InGaZnO4 in the amorphous phase, O atom (bonded to 1 In, 1 Ga and 2 Zn; 2.74 Å from the defect) at an O vacancy (charge +2; the missing O was bonded to 1 In and 3 Zn; nearest metals Zn at 2.0 Å, Zn at 2.1 Å, In at 2.3 Å, Zn at 2.6 Å and In at 3.2 Å) by LAK on r2SCAN geometries (remark: such values missed their lab check; a learned potential made the glass) -> NQCC C_Q for ¹⁷O -1.76 MHz